Calculated properties

DD-PBE0 run on O interstitial in 1:1:2 (In:Ga:Zn) amorphous In-Ga-Zn oxide, site hosting a peroxide anion at net defect charge 0, cation–O distances 1.89 and 1.97 Å (both Ga) for one atom, 2.10 Å (Zn) and 2.14 Å (In) for the other (remark: a learned potential made the glass; not checked against measurements, and a related check on crystals missed; a single hole may be bound too weakly; one site in one model; includes a lasting rearrangement of the glass; a lower form of another sort isn't counted) finished: transition level below conduction band (-1/-2) = 2.16 eV, transition level above valence band (-1/-2) = 1.41 eV
ωB97M-V//r2SCAN+rVV10 run on acetic acid adsorbed on α-cristobalite SiO2(101) with 4.9 Si-H per nm², molecularly adsorbed at 0.61 per nm² (remark: not checked against measurements; at best metastable, as a reacted form is lower in r2SCAN+rVV10) finished: adsorption energy (negative if bound) = -0.42 eV